Simulation summary

Within r2SCAN, CuV2Se4 (space group Pm) is found to have a bulk modulus of 62 GPa.

Within r2SCAN+U, NbVO4 (space group Cmm2) is found to have a bulk modulus of 203 GPa.

Within r2SCAN+U, K2Mn3V2O8(CO3) (space group P63/m) is found to have a bulk modulus of 76 GPa.

Mn2Al3 (space group P-1) was studied in r2SCAN, where its bulk modulus equals 96 GPa.